DFT-HSE06 predicts that Mg₄Te₃Se in Pmm2 has a calculated VBM–CBM gap of 2.90 eV. DFT-r2SCAN predicts that δ-Ce₁₁O₂₀ has a calculated VBM–CBM gap of 0.00 eV. DFT-HSE06 gives AgCuIn₂S₄ in I-4 a calculated VBM–CBM gap of 1.28 eV. DD-r²SCANH with spin-orbit coupling predicts that MgCd₂Se₃ in Cmc2₁ has a calculated VBM–CBM gap of 2.68 eV. DD-r²SCANH with spin-orbit coupling predicts that CdZn₂O₃ in Cmc2₁ has a calculated VBM–CBM gap of 2.31 eV. DFT-HSE06 predicts that MnPt₂Se₆ in C2/m has a calculated VBM–CBM gap of 0.40 eV. DFT-HSE06 predicts that PbZnF₆ in R-3 has a calculated VBM–CBM gap of 4.13 eV. HSE06+D3 predicts that KAlTe₂ in C2/c has a calculated VBM–CBM gap of 2.85 eV. DFT-HSE06 gives CuC₂N₄H₃ in P2₁/c a calculated VBM–CBM gap of 3.84 eV. DFT-HSE06 predicts that β-P₄S₅ has a calculated VBM–CBM gap of 3.17 eV. DFT-r2SCAN predicts that TlAgCd₂Se₄ in Cm has a calculated VBM–CBM gap of 0.00 eV. r²SCAN+rVV10 gives MnIn7As8S32 in I-4 a calculated VBM–CBM gap of 0.73 eV.